Calculated properties

One impact of a neutral 25 eV Ar atom on fluorinated monoclinic HfO2(-111) with 18.3 × 10¹⁴ F atoms/cm² (incident at 55° from the normal, on a line that passes 1.85 Å from F 1.2 Å above the top and 0.91 Å from F 0.9 Å above the top, slab at 0 K) was studied in r2SCAN molecular dynamics (remark: the total energy wasn't well conserved; one trajectory, not a mean), where its residual kinetic energy of the retained atoms when the run ends at 280 fs equals 6.98 eV, its ΔE_pot at end of run (280 fs) equals 9.03 eV and its cumulative energy removed by heat-bath damping at the end of the run (t = 280 fs) equals 6.45 eV.